PBEsol + Landauer transport gives the Al-doped Σ5 (310)[001] symmetric tilt grain boundary in bcc W (W-site substitution, solute areal density 3.15 nm⁻²) (remark: the same calculation in r2SCAN missed its lab check on pure metals' clean boundaries; may not be converged) a change in specific resistance relative to the clean grain boundary of 0.33 fΩ m², a specific resistance of 1.36 fΩ m², a mean electron reflectance of 56.5 % and a Landauer–Büttiker conductance per unit area of 0.4145 ×10¹⁵ S/m². PBEsol + Landauer transport gives cobalt at a Σ3 (112)[1-10] symmetrical tilt grain boundary in face-centered cubic iridium (Ir-site substitution, solute areal density 2.76 nm⁻²) (remark: the same calculation in r2SCAN missed its lab check on pure metals' clean boundaries; the functionals differ widely on the added resistance; what a magnetic solute adds depends strongly on the functional; the functionals differ on the solute's moment; may not be converged) a change in specific resistance relative to the clean grain boundary of 0.062 fΩ m², a specific resistance of 0.624 fΩ m², a mean electron reflectance of 55.7 % and a Landauer–Büttiker conductance per unit area of 0.8922 ×10¹⁵ S/m². LAK + Landauer transport predicts that Cu at the Σ = 9 (114)[1-10] symmetric tilt grain boundary in fcc Rh (Rh-site substitution, solute areal density 3.26 nm⁻²) (remark: the same calculation in r2SCAN missed its lab check on pure metals' clean boundaries; may not be converged) has a change in specific resistance relative to the clean grain boundary of 0.048 fΩ m², a specific resistance of 0.447 fΩ m², a mean electron reflectance of 51.7 % and a Landauer–Büttiker conductance per unit area of 1.155 ×10¹⁵ S/m². PBEsol + Landauer transport predicts that B at the Σ5 (001) twist grain boundary in fcc Cu (interstitial, 1.56 solute atoms per nm²) (remark: the same calculation in r2SCAN missed its lab check on pure metals' clean boundaries; the solute changed the boundary's structure; may not be converged) has a change in specific resistance relative to the clean grain boundary of 0.029 fΩ m², a specific resistance of 0.189 fΩ m², a mean electron reflectance of 17.4 % and a Landauer–Büttiker conductance per unit area of 0.9173 ×10¹⁵ S/m².